Computed values

When Cd4MgS5 (space group I-4m2) is calculated with PBEsol, the hole effective mass (harmonic mean over directions) is 0.380 m_e, the GH is 17.55 GPa, the Hill-averaged Young's modulus is 48.03 GPa, the elastic constant C11 is 90.98 GPa and the elastic constant C12 is 38.40 GPa.